Computed values

MgGa₄Se₇ (110) surface [Imm2]
functional: r²SCAN
remark: perhaps lowered by a distortion
γ_surf: 0.43 J/m²

Tc₃Ge (0001) surface [P6₃/mmc]
functional: r²SCAN
γ_surf: 1.59 J/m²